Computed values

Formula	Symmetry	Functional	Imaginary dielectric function ε_2 (interband only) at 0.5 eV	Imaginary dielectric function ε_2 (interband only) at 0.75 eV	Imaginary dielectric function ε_2 (interband only) at 1 eV	Imaginary dielectric function ε_2 (interband only) at 1.25 eV	Imaginary dielectric function ε_2 (interband only) at 1.5 eV	Imaginary dielectric function ε_2 (interband only) at 2 eV
PdAu7	Fm-3m	r²SCAN	139	30	14	14	12	8.8